- Li2Mg3O6Ti (space group No. 12): r2SCAN shifted to the HSE06 gap refractive index at long wavelengths 1.89, electronic permittivity 3.59, refractive index at 589 nm 1.93, birefringence at long wavelengths 0.062, birefringence at 589 nm 0.070, Abbe number 31
- C36 Cr2Ti: r²SCAN resistivity times mean free path along worst axis 18.2 ×10⁻¹⁶ Ω m²